formula	symmetry	theory	result
IrSi2	Fm-3m	DFT (PBEsol)	elastic constant C44 35.59 GPa; isotropic Poisson ratio (VRH) 0.440; polycrystalline longitudinal sound velocity 5.034 km s⁻¹; polycrystalline transverse sound velocity 1.643 km s⁻¹; θD from elastic constants 224.5 K
CrNi6As	P4/mmm	MACE-MPA-0 (machine-learned potential)	elastic constant C44 81.37 GPa; isotropic Poisson ratio (VRH) 0.328; polycrystalline longitudinal sound velocity 5.732 km s⁻¹; polycrystalline transverse sound velocity 2.898 km s⁻¹; θD from elastic constants 429.4 K
HgZn3S4	R3m	PET-OMat-S (machine-learned potential)	elastic constant C44 25.57 GPa; isotropic Poisson ratio (VRH) 0.306; polycrystalline longitudinal sound velocity 4.460 km s⁻¹; polycrystalline transverse sound velocity 2.359 km s⁻¹; θD from elastic constants 281.2 K
Cs2RhCl5	P4/mmm	SevenNet-0 (machine-learned potential)	elastic constant C44 4.61 GPa; isotropic Poisson ratio (VRH) 0.292; polycrystalline longitudinal sound velocity 2.407 km s⁻¹; polycrystalline transverse sound velocity 1.303 km s⁻¹; θD from elastic constants 132.9 K
PdNiIn4	P4/mmm	PET-OMat-S (machine-learned potential)	elastic constant C44 26.67 GPa; isotropic Poisson ratio (VRH) 0.340; polycrystalline longitudinal sound velocity 3.655 km s⁻¹; polycrystalline transverse sound velocity 1.801 km s⁻¹; θD from elastic constants 217.0 K
ZrTi3Te8	R-3m	r2SCAN+D3(BJ)	elastic constant C44 5.95 GPa; isotropic Poisson ratio (VRH) 0.281
B2PN	I-42d	PET-MAD-S 1.6 (machine-learned potential)	elastic constant C44 251.9 GPa; isotropic Poisson ratio (VRH) 0.145; theoretical Vickers hardness (Hv, empirical model) 33.42 GPa; polycrystalline longitudinal sound velocity 12.89 km s⁻¹; polycrystalline transverse sound velocity 8.307 km s⁻¹; θD from elastic constants 1324 K
PtPdIn4	P4/mmm	PET-OMat-S (machine-learned potential)	elastic constant C44 26.90 GPa; isotropic Poisson ratio (VRH) 0.345; polycrystalline longitudinal sound velocity 3.433 km s⁻¹; polycrystalline transverse sound velocity 1.670 km s⁻¹; θD from elastic constants 197.5 K
CuCd2AlTe4	I-42m	MACE-MPA-0+D3(BJ) (machine-learned potential)	elastic constant C44 21.06 GPa; isotropic Poisson ratio (VRH) 0.359; polycrystalline longitudinal sound velocity 3.460 km s⁻¹; polycrystalline transverse sound velocity 1.621 km s⁻¹; θD from elastic constants 173.0 K
TaNb2N3	R32	r2SCAN meta-GGA	elastic constant C44 234.6 GPa; isotropic Poisson ratio (VRH) 0.216; polycrystalline longitudinal sound velocity 7.948 km s⁻¹; polycrystalline transverse sound velocity 4.786 km s⁻¹; θD from elastic constants 712.2 K
Pd5PbAs	P4/mmm	PET-MAD-S 1.6 (machine-learned potential)	elastic constant C44 44.77 GPa; isotropic Poisson ratio (VRH) 0.348; polycrystalline longitudinal sound velocity 4.001 km s⁻¹; polycrystalline transverse sound velocity 1.930 km s⁻¹; θD from elastic constants 252.4 K
CoAu4Cu3	P3m1	PET-OMat-S (machine-learned potential)	elastic constant C44 21.51 GPa; isotropic Poisson ratio (VRH) 0.419; polycrystalline longitudinal sound velocity 3.451 km s⁻¹; polycrystalline transverse sound velocity 1.291 km s⁻¹; θD from elastic constants 176.4 K
Zr2NiAsP	P63/mmc	MACE-MPA-0 (machine-learned potential)	elastic constant C44 119.9 GPa; isotropic Poisson ratio (VRH) 0.272; polycrystalline longitudinal sound velocity 6.531 km s⁻¹; polycrystalline transverse sound velocity 3.657 km s⁻¹; θD from elastic constants 472.9 K
Ga7AlTe8	P3m1	rVV10	elastic constant C44 8.96 GPa; isotropic Poisson ratio (VRH) 0.260
TaCoAg2Al4	P4/mmm	MACE-MPA-0 (machine-learned potential)	elastic constant C44 34.14 GPa; isotropic Poisson ratio (VRH) 0.364; polycrystalline longitudinal sound velocity 4.930 km s⁻¹; polycrystalline transverse sound velocity 2.281 km s⁻¹; θD from elastic constants 307.5 K
CsKGe2Bi2	P3m1	PET-OMat-S (machine-learned potential)	elastic constant C44 11.34 GPa; isotropic Poisson ratio (VRH) 0.276; polycrystalline longitudinal sound velocity 2.462 km s⁻¹; polycrystalline transverse sound velocity 1.370 km s⁻¹; θD from elastic constants 135.3 K